Computed values

MgRh5Zn4 (1 1 0) surface (space group P4/mmm, tetragonal), film 4.2 angstroms in thickness | BLYP (remark: doubtful: it includes the strain energy of another functional's geometry) | γ_surf: 1.26 J/m2